r²SCAN+rVV10 run on Hg2SeO2F2 (P2/c) finished: n(F 2p) per atom summed over filled states = 5.6, occupied F 2p band center relative to the valence band maximum = -3.13 eV
r2SCAN run on Ta7P4 (C2/m) finished: n(Ta 5d) per atom summed over filled states = 4.2, centre of gravity of the occupied Ta 5d states with respect to the Fermi energy = -3.33 eV, n(P 3p) per atom summed over filled states = 3.6, centre of gravity of the occupied P 3p states with respect to the Fermi energy = -5.57 eV
r2SCAN run on PtAg4 (C2/m) finished: n(Pt 5d) per atom summed over filled states = 9.3, centre of gravity of the occupied Pt 5d states with respect to the Fermi energy = -2.38 eV, n(Ag 4d) per atom summed over filled states = 9.9, centre of gravity of the occupied Ag 4d states with respect to the Fermi energy = -4.67 eV
r²SCAN+U run on RbPu(SO4)2 (P2/c) finished: n(Rb 4p) per atom summed over filled states = 6.0, occupied Rb 4p band center relative to the valence band maximum = -10.12 eV, n(Pu 6d) per atom summed over filled states = 1.1, occupied Pu 6d band center relative to the valence band maximum = -6.37 eV, n(Pu 5f) per atom summed over filled states = 5.2, occupied Pu 5f band center relative to the valence band maximum = -0.80 eV
r2SCAN run on AuO (I41/a) finished: n(Au 5d) per atom summed over filled states = 9.2, occupied Au 5d band center relative to the valence band maximum = -3.41 eV, n(O 2p) per atom summed over filled states = 4.9, occupied O 2p band center relative to the valence band maximum = -4.63 eV
r²SCAN+U run on FeV(PO4)2 (P1) finished: n(Fe 3d) per atom summed over filled states = 5.9, occupied Fe 3d band center relative to the valence band maximum = -4.90 eV, n(V 3d) per atom summed over filled states = 3.0, occupied V 3d band center relative to the valence band maximum = -3.79 eV, n(P 3p) per atom summed over filled states = 1.0, occupied P 3p band center relative to the valence band maximum = -6.87 eV
r2SCAN run on La3Rh4Ga4 (C2/m) finished: n(Ga 4s) per atom summed over filled states = 1.2, centre of gravity of the occupied Ga 4s states with respect to the Fermi energy = -6.68 eV, n(Ga 4p) per atom summed over filled states = 2.0, centre of gravity of the occupied Ga 4p states with respect to the Fermi energy = -2.49 eV
r2SCAN run on Fe3CoPt4 (Pmma) finished: n(Fe 3d) per atom summed over filled states = 6.5, centre of gravity of the occupied Fe 3d states with respect to the Fermi energy = -3.39 eV, n(Co 3d) per atom summed over filled states = 7.7, centre of gravity of the occupied Co 3d states with respect to the Fermi energy = -2.54 eV, n(Pt 5d) per atom summed over filled states = 9.0, centre of gravity of the occupied Pt 5d states with respect to the Fermi energy = -3.73 eV
r2SCAN run on Mn4Rh2As3 (Amm2) finished: n(Mn 3d) per atom summed over filled states = 5.5, centre of gravity of the occupied Mn 3d states with respect to the Fermi energy = -3.30 eV, n(Rh 4d) per atom summed over filled states = 8.4, centre of gravity of the occupied Rh 4d states with respect to the Fermi energy = -2.90 eV, n(As 4s) per atom summed over filled states = 1.6, centre of gravity of the occupied As 4s states with respect to the Fermi energy = -12.46 eV
r²SCAN+rVV10 run on Y6SnSb2 (P-62m) finished: n(Y 4d) per atom summed over filled states = 2.1, centre of gravity of the occupied Y 4d states with respect to the Fermi energy = -1.71 eV, n(Sn 5s) per atom summed over filled states = 1.3, centre of gravity of the occupied Sn 5s states with respect to the Fermi energy = -7.78 eV, n(Sn 5p) per atom summed over filled states = 3.1, centre of gravity of the occupied Sn 5p states with respect to the Fermi energy = -2.35 eV
r²SCAN+rVV10 run on NaCl-type PuSb finished: n(Pu 6d) per atom summed over filled states = 2.2, n(Pu 5f) per atom summed over filled states = 5.3, centre of gravity of the occupied Pu 5f states with respect to the Fermi energy = -1.22 eV, n(Sb 5s) per atom summed over filled states = 1.4, centre of gravity of the occupied Sb 5s states with respect to the Fermi energy = -8.87 eV, n(Sb 5p) per atom summed over filled states = 3.5
r2SCAN run on ThIrSi3 (I4mm) finished: n(Th 6d) per atom summed over filled states = 2.8, centre of gravity of the occupied Th 6d states with respect to the Fermi energy = -3.93 eV, n(Th 5f) per atom summed over filled states = 0.7, centre of gravity of the occupied Th 5f states with respect to the Fermi energy = -2.15 eV, n(Ir 5d) per atom summed over filled states = 8.1, centre of gravity of the occupied Ir 5d states with respect to the Fermi energy = -4.11 eV